First-principles data

NbTi3O8 [C2/m, monoclinic], -2.4% [100] uniaxial strain; revPBE (remark: doubtful: the run may have ended in a false, metastable or unconverged electronic or spin state); net magnetic moment: 0.02 μB/atom
BiVSe4 [P-6m2]; PBE+D3(BJ); net magnetic moment: 0.16 μB/atom
Sr6ZnV2O12 [C2/m, monoclinic]; DFT (r2SCAN); net magnetic moment: 0.00 μB/atom
body-centered cubic Ti; revPBE; net magnetic moment: 0.00 μB/atom
Mn2FeO3 [P2/m, monoclinic], -1.5% equibiaxial strain in (001); DFT-PBE; net magnetic moment: 2.18 μB/atom
Co2Cu [P-3m1, trigonal], +1% equibiaxial strain in (0001); DFT-PBEsol; net magnetic moment: 1.06 μB/atom
LiMnRhF6 [P4_2nm, tetragonal]; DFT (r2SCAN); net magnetic moment: 0.56 μB/atom
Fe2PtNi [R-3m, rhombohedral]; vdW-DF-cx; net magnetic moment: 1.59 μB/atom
LiFeSn4 [I4/mcm, tetragonal]; DFT-PBE; net magnetic moment: 0.00 μB/atom
TiOHCl [Pmm2, orthorhombic], +0.8% equibiaxial strain in (001); DFT (LDA); net magnetic moment: 0.05 μB/atom
ScHfFe4 [F-43m, cubic]; DFT-PBE; net magnetic moment: 1.01 μB/atom
WCrSb2 [P-6m2, hexagonal], constrained to the WMoSb2 lattice; DFT-PBE; net magnetic moment: 0.73 μB/atom